Calculated properties

| Compound | Space group | Theory | Calculated electronic band gap [eV] |
|---|---|---|---|
| AlO₂Rb | No. 227 | DFT-r2SCAN | 4.08 |